Calculated properties

1. tetragonal K5ClBr4 (I4/mmm): SevenNet-l3i5 (machine-learned potential) compression modulus 14 GPa
2. trigonal BeZn3S4 (P3m1): PET-MAD-S 1.6+D3(BJ) (machine-learned potential) compression modulus 82 GPa
3. Ba2ZrSnO6 (P4/mmm): SevenNet-l3i5 (machine-learned potential) compression modulus 147 GPa
4. tetragonal CoPdMn (I4mm): MACE-MPA-0 (machine-learned potential) (remark: not the ground state; doubtful: it relaxed to a cell whose proportions differ from the given one's by over 8%) compression modulus 130 GPa
5. orthorhombic Pd2GeSi (Pmn21): PET-OMat-S (machine-learned potential) compression modulus 135 GPa
6. cubic Li2AgIn (Fm-3m): rVV10 compression modulus 38 GPa
7. w-boron nitride: DFT (PBEsol) compression modulus 385 GPa [experiment: bulk modulus 400 GPa (wurtzite, 300 K)]
8. cubic AlWCo4 (F-43m): PET-OMat-S (machine-learned potential) compression modulus 223 GPa
9. monoclinic ScAlTa2O8 (P2): SevenNet-l3i5 (machine-learned potential) compression modulus 192 GPa
10. cubic LiCo2Sn (Fm-3m): MACE-MPA-0 (machine-learned potential) compression modulus 103 GPa
11. cubic Li2AuGe (F-43m): DFT (PBEsol) compression modulus 72 GPa
12. tetragonal Ag6InPb (P4/mmm): PET-OMAD-S (machine-learned potential) compression modulus 86 GPa